DFT results

Formula; Space group; System; Functional; Remark; Aluminum-27 nuclear quadrupole coupling eQV_zz/h [MHz]; Site spin magnetisation (Voronoi-cell integration) [electrons]
wurtzite AlN; P63mc; Hf on Al's site next to a vacancy of Al, charge +1, spin 3/2, about Cs symmetry, nucleus: Al with 4 N at 1.87 to 1.88 Å, 1.88 Å from the atom with the most spin, mean of 2 alike; DD-PBE0 on HSE06 geometries; the ground state is unsure; 2.97; 0.000